First-principles data

| formula | space group | case | theory | result |
|---|---|---|---|---|
| Sc₂SbS | #160 | - | r2SCAN meta-GGA | modulus of the sulfur nuclear quadrupole coupling e²Qq/h 2.76 MHz; highest-frequency S NQR line 1.38 MHz |
| MgAg₂Cs₂Br₆ | #166 | - | r2SCAN+rVV10 | modulus of the bromine nuclear quadrupole coupling e²Qq/h 159 MHz; highest-frequency Br NQR line 80.8 MHz |
| AuTiSi | #62 | - | r2SCAN meta-GGA | V/N 15.7 Å³/atom |
| P₄S₁₀ | #2 | - | HSE06 hybrid DFT | computed minimum vertical gap between the valence and conduction bands 3.38 eV; computed E_gap with SO coupling 3.35 eV |
| CaCr₃P₄O₁₄ | #14 | - | HSE06 hybrid DFT | computed bandgap 3.63 eV |
| SbBO₃ | #15 | Mössbauer signal from 121Sb nuclei | r2SCAN+rVV10 | Sb isomer shift relative to InSb -4.51 mm/s; Sb Mössbauer quadrupole coupling constant e²qQ 15.66 mm/s; EFG tensor eigenvalue V_zz for Sb -35.7 ×10²¹ V/m²; η of the EFG at Sb 0.21 |
| Y8Ag2In | C2/m | - | r2SCAN meta-GGA | V/N 28.9 Å³/atom |
| VBaS₃ | #62 | - | r2SCAN meta-GGA | ⟨q_Bader⟩(Ba) 1.55 e; ⟨q_Bader⟩(V) 1.57 e; ⟨q_Bader⟩(S) -1.04 e |